First-principles data

[rev-vdW-DF2 with HSE06 band edges] tetragonal perovskite lead titanium oxide, substitutional cobalt on the titanium site (Co_Ti), μi = μi(pure element) for every species (remark: not checked against measurements): ΔHf (EF = E_VBM + Eg/2) = 6.87 eV, lowest-formation-energy charge state at midgap = -1 e
[HSE06] zinc-blende gallium(III) antimonide (F4̄3m), interstitial nickel atom (Niᵢ), μi = μi(pure element) for every species (remark: an unsure finite-size correction; a lower state may be missing; a hybrid suits this metal reservoir poorly; not checked against measurements): ΔHf (EF = E_VBM + Eg/2) = 1.19 eV, lowest-formation-energy charge state at midgap = 0.00 e, defect formation energy at the valence band maximum (q = +1) = 0.90 eV, defect formation energy at the valence band maximum (q = 0) = 1.19 eV
[r²SCAN+rVV10 with HSE06 band edges] alpha-As2Te3 (C2/m), P on Te's site, on the 4i site with 3 As neighbours at a mean 2.80 Å, with the pure elements as reservoirs (remark: not checked against measurements): ΔHf (EF = E_VBM + Eg/2) = 0.68 eV, lowest-formation-energy charge state at midgap = -1 e
[r²SCAN with HSE06 band edges] β-trisilicon tetranitride, substitutional platinum on the silicon site (Pt_Si), μi = μi(pure element) for every species (remark: not checked against measurements): ΔHf (EF = E_VBM + Eg/2) = 8.37 eV, lowest-formation-energy charge state at midgap = -1 e
[HSE06] tetragonal stannous oxide, substitutional tantalum on the tin site (Ta_Sn), μi = μi(pure element) for every species (remark: an unsure finite-size correction; a hybrid suits this metal reservoir poorly; not checked against measurements): ΔHf (EF = E_VBM + Eg/2) = -0.44 eV, lowest-formation-energy charge state at midgap = 1 e, defect formation energy at the valence band maximum (q = +2) = -0.74 eV, defect formation energy at the valence band maximum (q = +1) = -0.61 eV
[rev-vdW-DF2 with HSE06 band edges] zinc-blende boron monophosphide (F4̄3m), substitutional cobalt on the boron site (Co_B), μi = μi(pure element) for every species (remark: not checked against measurements): ΔHf (EF = E_VBM + Eg/2) = 2.65 eV, lowest-formation-energy charge state at midgap = 0.00 e
[r²SCAN with HSE06 band edges] B-niobia, substitutional arsenic on the niobium site (As_Nb), μi = μi(pure element) for every species (remark: not checked against measurements): ΔHf (EF = E_VBM + Eg/2) = 6.62 eV, lowest-formation-energy charge state at midgap = 0.00 e
[HSE06] zinc-blende ZnSe (F4̄3m), substitutional bromine on the selenium site (Br_Se), μi = μi(pure element) for every species (remark: not checked against measurements): ΔHf (EF = E_VBM + Eg/2) = 0.25 eV, lowest-formation-energy charge state at midgap = 1 e, defect formation energy at the valence band maximum (q = +1) = -0.96 eV
[r²SCAN with HSE06 band edges] Al₇BN₈ (Cm), substitutional magnesium on the boron site (Mg_B), ordered structure, atoms exchanged with the bulk elements (remark: not converged with the cell's size; not checked against measurements): ΔHf (EF = E_VBM + Eg/2) = -1.44 eV, lowest-formation-energy charge state at midgap = -1 e
[rev-vdW-DF2 with HSE06 band edges] zinc-blende Ge₀.₅Si₀.₅ (F4̄3m), interstitial arsenic atom (Asᵢ), μi = μi(pure element) for every species (remark: a lower state may be missing; not checked against measurements): ΔHf (EF = E_VBM + Eg/2) = 3.63 eV, lowest-formation-energy charge state at midgap = 1 e
[HSE06] t-zirconium oxide, interstitial zinc atom (Znᵢ), μi = μi(pure element) for every species (remark: a lower state may be missing; not checked against measurements): ΔHf (EF = E_VBM + Eg/2) = 1.79 eV, lowest-formation-energy charge state at midgap = 2 e, defect formation energy at the valence band maximum (q = +2) = -3.95 eV, defect formation energy at the valence band maximum (q = 0) = 6.13 eV
[r²SCAN with HSE06 band edges] w-indium(III) nitride, interstitial aluminum atom (Alᵢ), μi = μi(pure element) for every species (remark: an unsure finite-size correction; a lower state may be missing; not checked against measurements): ΔHf (EF = E_VBM + Eg/2) = -1.41 eV, lowest-formation-energy charge state at midgap = 3 e
[rev-vdW-DF2 with HSE06 band edges] ordered Hf₀.₅Zr₀.₅O₂ (Cmmm), substitutional tantalum on the hafnium site (Ta_Hf), μi = μi(pure element) for every species (remark: not checked against measurements): ΔHf (EF = E_VBM + Eg/2) = 1.33 eV, lowest-formation-energy charge state at midgap = 1 e
[HSE06] ordered In₀.₁₂₅Al₀.₈₇₅N (Cm), interstitial nickel atom (Niᵢ), ordered structure, atoms exchanged with the bulk elements (remark: a lower state may be missing; a hybrid suits this metal reservoir poorly; not checked against measurements): ΔHf (EF = E_VBM + Eg/2) = 3.45 eV, lowest-formation-energy charge state at midgap = 1 e, defect formation energy at the valence band maximum (q = +2) = -0.66 eV, defect formation energy at the valence band maximum (q = +1) = 1.18 eV, defect formation energy at the valence band maximum (q = 0) = 4.17 eV
[r²SCAN with HSE06 band edges] rutile germanium oxide (P4₂/mnm), interstitial aluminum atom (Alᵢ), μi = μi(pure element) for every species (remark: a lower state may be missing; an unsure finite-size correction; not checked against measurements): ΔHf (EF = E_VBM + Eg/2) = -2.56 eV, lowest-formation-energy charge state at midgap = 3 e
[r²SCAN with HSE06 band edges] ZnInGaO₄ (IGZO) (R3m), substitutional cerium on the indium site (Ce_In), μi = μi(pure element) for every species (remark: not checked against measurements): ΔHf (EF = E_VBM + Eg/2) = -5.25 eV, lowest-formation-energy charge state at midgap = 1 e
[r²SCAN with HSE06 band edges] monoclinic HfO2 (P21/c), Sn on Hf's site, with the pure elements as reservoirs (remark: not checked against measurements): ΔHf (EF = E_VBM + Eg/2) = 6.34 eV, lowest-formation-energy charge state at midgap = 0.00 e
[HSE06] zinc-blende indium(III) phosphide (F4̄3m), substitutional rhodium on the indium site (Rh_In), μi = μi(pure element) for every species (remark: a hybrid suits this metal reservoir poorly; not checked against measurements): ΔHf (EF = E_VBM + Eg/2) = 1.59 eV, lowest-formation-energy charge state at midgap = 0.00 e, defect formation energy at the valence band maximum (q = +2) = 0.95 eV, defect formation energy at the valence band maximum (q = +1) = 1.03 eV, defect formation energy at the valence band maximum (q = 0) = 1.59 eV, defect formation energy at the valence band maximum (q = -1) = 2.49 eV
[HSE06] diamond-cubic Ge (Fd-3m), Co on Ge's site, with the pure elements as reservoirs (remark: an unsure finite-size correction; a hybrid suits this metal reservoir poorly; not checked against measurements): ΔHf (EF = E_VBM + Eg/2) = 1.22 eV, lowest-formation-energy charge state at midgap = -1 e, defect formation energy at the valence band maximum (q = 0) = 1.51 eV, defect formation energy at the valence band maximum (q = -1) = 1.60 eV, defect formation energy at the valence band maximum (q = -2) = 2.29 eV
[r²SCAN+rVV10 with HSE06 band edges] wurtzite cadmium(II) sulfide, substitutional indium on the cadmium site (In_Cd), μi = μi(pure element) for every species (remark: not checked against measurements): ΔHf (EF = E_VBM + Eg/2) = -0.38 eV, lowest-formation-energy charge state at midgap = 1 e
[rev-vdW-DF2 with HSE06 band edges] beta-gallia, interstitial chromium atom (Crᵢ), μi = μi(pure element) for every species (remark: a lower state may be missing; an unsure finite-size correction; not checked against measurements): ΔHf (EF = E_VBM + Eg/2) = -0.14 eV, lowest-formation-energy charge state at midgap = 3 e
[HSE06] cubic Sc2O3 (Ia-3), interstitial Zn, with the pure elements as reservoirs (remark: a lower state may be missing; not checked against measurements): ΔHf (EF = E_VBM + Eg/2) = 2.32 eV, lowest-formation-energy charge state at midgap = 2 e, defect formation energy at the valence band maximum (q = +2) = -3.40 eV, defect formation energy at the valence band maximum (q = 0) = 5.74 eV, defect formation energy at the valence band maximum (q = -2) = 16.43 eV
[rev-vdW-DF2 with HSE06 band edges] wurtzite gallium(III) nitride (P6₃mc), substitutional hafnium on the gallium site (Hf_Ga), μi = μi(pure element) for every species (remark: not checked against measurements): ΔHf (EF = E_VBM + Eg/2) = -1.86 eV, lowest-formation-energy charge state at midgap = 1 e
[HSE06] C-type yttrium(III) oxide, substitutional tin on the yttrium site (Sn_Y), 8a site, 6-fold coordinated by O, average neighbour distance 2.28 Å, with elemental reservoirs (remark: a hybrid suits this metal reservoir poorly; not checked against measurements): ΔHf (EF = E_VBM + Eg/2) = 5.45 eV, lowest-formation-energy charge state at midgap = 1 e, defect formation energy at the valence band maximum (q = +1) = 2.63 eV, defect formation energy at the valence band maximum (q = -1) = 10.62 eV, defect formation energy at the valence band maximum (q = -3) = 21.36 eV
[HSE06] orthorhombic germanium monoselenide, interstitial oxygen atom (Oᵢ), μi = μi(pure element) for every species (remark: a lower state may be missing; not checked against measurements): ΔHf (EF = E_VBM + Eg/2) = -1.21 eV, lowest-formation-energy charge state at midgap = 0.00 e, defect formation energy at the valence band maximum (q = 0) = -1.21 eV, defect formation energy at the valence band maximum (q = -2) = 0.88 eV
[HSE06] trigonal yttrium oxide fluoride, substitutional phosphorus on the fluorine site (P_F), μi = μi(pure element) for every species (remark: not checked against measurements): ΔHf (EF = E_VBM + Eg/2) = 9.30 eV, lowest-formation-energy charge state at midgap = 2 e, defect formation energy at the valence band maximum (q = +4) = -3.87 eV, defect formation energy at the valence band maximum (q = +2) = 2.67 eV, defect formation energy at the valence band maximum (q = 0) = 9.78 eV, defect formation energy at the valence band maximum (q = -1) = 13.90 eV
[rev-vdW-DF2 with HSE06 band edges] tetragonal perovskite barium titanium oxide, substitutional copper on the barium site (Cu_Ba), μi = μi(pure element) for every species (remark: the perfect host is probably unstable at 0 K; not checked against measurements): ΔHf (EF = E_VBM + Eg/2) = 6.73 eV, lowest-formation-energy charge state at midgap = 0.00 e
[HSE06] magnesium aluminum oxide spinel (Fd3̄m), substitutional barium on the magnesium site (Ba_Mg), μi = μi(pure element) for every species (remark: not checked against measurements): ΔHf (EF = E_VBM + Eg/2) = 4.04 eV, lowest-formation-energy charge state at midgap = 0.00 e, defect formation energy at the valence band maximum (q = +2) = 2.48 eV, defect formation energy at the valence band maximum (q = +1) = 3.25 eV, defect formation energy at the valence band maximum (q = 0) = 4.04 eV
[r²SCAN+rVV10 with HSE06 band edges] zinc-blende indium(III) arsenide (F4̄3m), interstitial manganese atom (Mnᵢ), μi = μi(pure element) for every species (remark: a lower state may be missing; not checked against measurements): ΔHf (EF = E_VBM + Eg/2) = 0.04 eV, lowest-formation-energy charge state at midgap = 2 e
[rev-vdW-DF2 with HSE06 band edges] ordered Sc₀.₁₂₅Al₀.₈₇₅N (Cm), substitutional antimony on the scandium site (Sb_Sc), ordered structure, atoms exchanged with the bulk elements (remark: not checked against measurements): ΔHf (EF = E_VBM + Eg/2) = 5.70 eV, lowest-formation-energy charge state at midgap = 2 e
[HSE06] diamond cubic elemental silicon, substitutional gallium atom (Ga_Si), μi = μi(pure element) for every species (remark: not checked against measurements): ΔHf (EF = E_VBM + Eg/2) = 0.58 eV, lowest-formation-energy charge state at midgap = -1 e, defect formation energy at the valence band maximum (q = 0) = 0.96 eV, defect formation energy at the valence band maximum (q = -1) = 1.16 eV
[rev-vdW-DF2 with HSE06 band edges] zinc-blende GaAs (F-43m), Ni on Ga's site, with the pure elements as reservoirs (remark: not checked against measurements): ΔHf (EF = E_VBM + Eg/2) = 1.44 eV, lowest-formation-energy charge state at midgap = -1 e